DFT results

Crystal & Space group & Theory & Result \\
\hline
Zn2GaO2N & No. 36 & r²SCANh & calculated smallest direct band-gap energy E_g,dir 2.19 eV; mass density 5.89 g cm⁻³; formation energy ΔE_cp relative to the most competing phases 5 meV/atom \\
BaMnP2O7 & No. 14 & r²SCAN+U & calculated smallest direct band-gap energy E_g,dir 4.44 eV \\
HgGa4As4Se & No. 160 & HSE & calculated smallest direct band-gap energy E_g,dir 0.87 eV; calculated band gap including spin-orbit coupling 0.74 eV; mass density 5.93 g cm⁻³; formation energy ΔE_cp relative to the most competing phases 7 meV/atom \\
CdSb2S4 & No. 12 & HSE & calculated smallest direct band-gap energy E_g,dir 2.21 eV; mass density 4.08 g cm⁻³; formation energy ΔE_cp relative to the most competing phases 15 meV/atom \\